Computed values

compound; space group; method; directionally averaged hole effective mass (harmonic mean) [mₑ]
MgSn2ZnO4; I4mm; PBE+D3; 1.462